1. NaCa2N [P-3m1, No. 164]: DFT (r2SCAN) ρ 1.83 g/cc, ΔE vs. competing phases 5 meV/atom, E_coh 3.18 eV atom⁻¹, total DOS at the Fermi energy 0.31 per eV per atom
2. Cs2BaSnTe4 [I-42m, No. 121]: r2SCAN+rVV10 ρ 5.04 g/cc, ΔE vs. competing phases 29 meV/atom, E_coh 3.32 eV atom⁻¹
3. Sr2AlVO6 [Fm-3m, No. 225]: DFT (r2SCAN) ρ 5.30 g/cc, ΔE vs. competing phases 78 meV/atom, E_coh 6.01 eV atom⁻¹
4. rock-salt TbTe: DFT (PBE) ρ 8.06 g/cc, ΔE vs. competing phases 14 meV/atom, total DOS at the Fermi energy 0.58 per eV per atom
5. RbHgScSe3 [Cmcm, No. 63]: r2SCAN+rVV10 ρ 5.71 g/cc, ΔE vs. competing phases 37 meV/atom, E_coh 3.61 eV atom⁻¹
6. KBeH3 [Pm-3m]: DFT (r2SCAN) ρ 1.83 g/cc, ΔE vs. competing phases 276 meV/atom, E_coh 2.37 eV atom⁻¹
7. CuInSi2SbAs3 [P1, No. 1]: DFT (r2SCAN) ρ 5.09 g/cc, ΔE vs. competing phases 57 meV/atom, E_coh 3.46 eV atom⁻¹
8. MnP2 [Pnnm, No. 58]: DFT (r2SCAN) ρ 4.77 g/cc, ΔE vs. competing phases 45 meV/atom, E_coh 3.73 eV atom⁻¹, total DOS at the Fermi energy 0.31 per eV per atom